NaAl(CO3)2 in R-3 / r²SCAN / G 52 GPa / Young's modulus E 128 GPa
Gd2Mg3Au5 in R-3m / PBE / maximum on-site magnetic moment 6.97 Bohr magnetons / saturation magnetization 0.00 T / magnitude of the spin polarization at the Fermi level 0.0 % / lowest energy among non-FM spin configurations, referenced to FM -3 meV per magnetic atom
sulvanite Cu3VS4 / r²SCAN / reaction energy for loss of sulfur as a solid 1.03 eV atom⁻¹ / mass of sulfur liberated in step 1 relative to initial sample mass 24.3 %
Cu2InGaS4 in I-4 / HSE06 / calculated smallest direct band-gap energy Eg,dir 1.67 eV